DFT results

r2SCAN+U gives MnSiO₃ (space group #14) a mean linear expansion coefficient α at 100 K of 5.2 10⁻⁶/K, a mean linear expansion coefficient α at 200 K of 7.9 10⁻⁶/K, a mean linear expansion coefficient α at 300 K of 9.0 10⁻⁶/K, a mean linear expansion coefficient α at 400 K of 9.6 10⁻⁶/K, a mean linear expansion coefficient α at 500 K of 10.0 10⁻⁶/K and a mean linear expansion coefficient α at 700 K of 10.4 10⁻⁶/K.